HSE06 on r²SCAN geometries predicts that a Ga atom (bonded to 4 O; 3.20 Å from the defect) at interstitial H (charge -1; as a hydroxyl; nearest metals Ga at 2.3 Å, Ga at 2.4 Å, Ga at 2.6 Å, Ga at 2.7 Å and Ga at 2.8 Å) in amorphous In-Ga-Zn oxide (In:Ga:Zn = 1:4:1) (remark: such values missed their lab check; a learned potential made the glass; metals trap two of the electrons, and in HSE06 such forms are almost never as stable as charge +1; includes a lasting rearrangement of the glass) has a ⁷¹Ga quadrupole coupling constant (C_Q) of 21.1 MHz.